First-principles data

Task: estimate the Stillinger-Weber (force field) result for ordered Cd0.25Zn0.75Se [Amm2].
Answer: cell volume per atom 23.9 Å3/atom

Q: What does PBEsol give for ordered Cs0.5Rb0.5Cl [P4/mmm]?
A: The static relative permittivity is 9.2.

Q: What does PET-MAD-S 1.6+D3(BJ) (machine-learned potential) give for bismuth monotelluride (BiTe) [P-3m1] (-2% biaxial strain in the (0001) plane)?
A: The strain energy Es is 4.368 meV/atom and the average in-plane normal stress (+ tensile, − compressive) is -1.004 GPa.

Q: What does RPBE give for AgAl [R-3m] (+2.4% biaxial strain in the (0001) plane)?
A: The N(E) within ~0.2 eV of EF is 0.381 states/eV per atom, the average Fermi velocity is 10.37 10⁵ m/s, the strain energy Es is 8.632 meV/atom and the average in-plane normal stress (+ tensile, − compressive) is 3.175 GPa.